compound	symmetry	system	theory	Eg of the adopted band structure in HSE06 with spin-orbit interaction [eV]
HgMgTe2	I-42d, No. 122	temperature: 600, bands: hse06, carriers: electrons, doping: 19	r2SCAN's bands fitted to HSE06's (with spin-orbit coupling)	1.37
TaSr3As3O	Pnma, No. 62	-	r2SCAN's bands fitted to HSE06's (with spin-orbit coupling)	1.83